Computed values

HgGa (001) surface (P2₁3), 8.6 Å film / GGA-PBE / mean distance to the nearest neighbour: 2.761 Å / distance between the film's outermost nuclei: 6.449 Å / shortest distance between two atoms: 2.652 Å